DFT results

Compound, Functional, Remark, Thermal conductivity at 100 K from Allen-Feldman theory [W/m-K], Thermal conductivity at 150 K from Allen-Feldman theory [W/m-K], Thermal conductivity at 200 K from Allen-Feldman theory [W/m-K], Thermal conductivity at 250 K from Allen-Feldman theory [W/m-K], Thermal conductivity at 400 K from Allen-Feldman theory [W/m-K], Thermal conductivity at 500 K from Allen-Feldman theory [W/m-K]
a-(TiO₂)₀.₅₅(HfO₂)₀.₄₅, r2SCAN+rVV10, a learned potential made the glass; this method failed its lab check; its conductivities tend to be low, 0.413, 0.607, 0.757, 0.868, 1.05, 1.11